First-principles data

formula  space group  case  method  remark  result
MoTi$_{2}$HfN$_{4}$  #164  -  optB88-vdW  doubtful: it includes the strain energy of another functional's geometry  energy of formation -1.43 eV per atom
ordered CaAuP$_{0.5}$Sb$_{0.5}$  #156  (11-20) face, t$_{film}$ = 6.7 Å  DFT-PBEsol  -  electron affinity 3.44 eV
Pt$_{3}$S$_{2}$Se$_{2}$Te$_{2}$  #156  neutral sulfur-site vacancy (site 1 of 2), vs. pure elements, 36 atoms/cell  DFT-r2SCAN  doubtful: it includes the strain energy of another functional's geometry  defect formation energy 1.33 eV
Cu$_{3}$NiSr$_{2}$Si$_{2}$  #156  neutral silicon-on-copper antisite defect (site 2 of 3), 32-atom simulation cell  DFT-r2SCAN  -  density of states within about 0.4 eV of the Fermi level 0.381 states/eV per atom
ordered W$_{0.75}$Mo$_{0.25}$S$_{0.75}$Se$_{1.25}$  #156  phosphorus at the selenium position (site 1 of 5), substituted fraction x = 1/15  revTPSS  doubtful  net spin moment of the cell 0.213 μB; largest spin moment on one atom 0.038 μB
ZnPd$_{9}$Nb$_{2}$  #123  neutral zinc-on-niobium antisite defect, vs. pure elements, 24 atoms/cell  DFT-HSE06  doubtful: it includes the strain energy of another functional's geometry  defect formation energy -0.03 eV
Ga$_{4}$CuY$_{5}$  #123  (110) face, t$_{film}$ = 9.8 Å  HISS  -  density of states within about 0.2 eV of the Fermi level 0.458 states/eV per atom
AlCo$_{2}$Mo  #225  (110) face, t$_{film}$ = 4.1 Å  DFT-PBEsol  -  spin polarisation near the Fermi level -6.53 %; largest spin moment on one atom 0.222 μB
Ti3Pd4Ag  Pmma  -  DFT-PBEsol  -  density of states within about 0.4 eV of the Fermi level 0.887 states/eV per atom; spin polarisation near the Fermi level 4.21 %; largest spin moment on one atom 0.284 μB
Pb$_{3}$Mg$_{4}$Ba$_{4}$Ge  #107  -  DFT-PBEsol  -  density of states within about 0.4 eV of the Fermi level 0.271 states/eV per atom; shear modulus (Hill average) 20.65 GPa; Young's modulus (Hill average) 50.90 GPa; highest zone-centre vibration of the computed cell 232.5 cm⁻¹; energy of mixing from BaMgPb and BaMgGe in the P4/nmm structure 11.66 meV/atom; Poisson's ratio (Hill average) 0.233
ordered AuIn$_{0.5}$Al$_{1.5}$  #115  magnesium at the indium position, substituted fraction x = 1/4  DFT-PBEsol  -  density of states within about 0.4 eV of the Fermi level 0.304 states/eV per atom
In$_{4}$TaTi$_{5}$  #123  -  r2SCAN+SOC  -  density of states within about 0.4 eV of the Fermi level 0.865 states/eV per atom